Calculated properties

Formula & Space group & System & Theory & Remark & Result & experiment \\
\hline
Na2InSn & P63/mmc & - & MACE-MPA-0 (machine-learned potential) & - & Voigt–Reuss–Hill shear modulus 3.88 GPa; Young's modulus (Voigt–Reuss–Hill average) 10.95 GPa; single-crystal elastic constant C11 32.02 GPa; single-crystal elastic constant C12 28.69 GPa; single-crystal elastic constant C13 11.83 GPa; single-crystal elastic constant C33 25.44 GPa & - \\
CaCoGe2 & Immm & - & DFT (PBE) & - & net magnetization 0.00 μB per atom & - \\
As2S2Te & I41md & - & DFT (PBEsol) & doubtful & ρ 4.193 g/cc; mean nearest-neighbour distance 2.331 Å & - \\
fcc Ir & Fm-3m & - & DFT (PBEsol) & - & cell parameter a 3.834 Å; ρ 22.65 g/cc; mean nearest-neighbour distance 2.711 Å & a = 3.838 Å (fcc), density 22.5 g/cm³ (cubic) \\
niobia (Nb2O5) & Pbam & +0.5% uniaxial strain along [010] & DFT (PBEsol) & - & average electron effective mass 0.73 m₀ & Nb2O5 (α): electron mass 4 m_e (oxygen-deficient, n-type, Seebeck effect) \\
CaGa2SnO6 & R-3 & at 3 GPa & DFT (PBEsol) & - & average electron effective mass 0.35 m₀ & - \\
NaLiC2 & Imm2 & - & GW (G0W0 from PBE) & - & computed minimum vertical band gap 5.738 eV & - \\
CdZnW2O8 & P2 & +3% biaxial strain in the (010) plane, other dimensions held & DFT (PBEsol) & - & average electron effective mass 1.70 m₀ & - \\
titanium dichloride (TiCl2) & Fm-3m & - & DFT (LDA) & doubtful: it includes the strain energy of another functional's geometry & ΔH_f -1.44 eV/atom & TiCl2 (P-3m1): formation enthalpy -515.47 kJ/mol (single crystal, 298.15 K, reaction calorimetry) \\
TiSiC2 & P63mc & -1.5% biaxial strain in the (0001) plane & DFT (PBEsol) & - & cell parameter a 3.121 Å; lattice parameter c 10.73 Å; ρ 3.668 g/cc; mean nearest-neighbour distance 1.916 Å; shortest C–X distance (X in the first shell) 1.892 Å; distance from carbon to the furthest atom in its first coordination sphere 2.068 Å & - \\
B20 CoSi & P213 & -1% uniaxial strain along [001] & DFT (PBEsol) & - & mean atomic volume 10.6 A^3/atom & - \\
AgInBi & Imm2 & +2% uniaxial strain along [010], other dimensions held & DFT (r2SCAN) & - & mean density of states in a window of roughly ±0.2 eV centred on E_F 0.404 states/eV per atom; Fermi velocity averaged over the Fermi surface 10.04 10⁵ m/s; uniaxial stress (tension positive) 1.255 GPa & - \\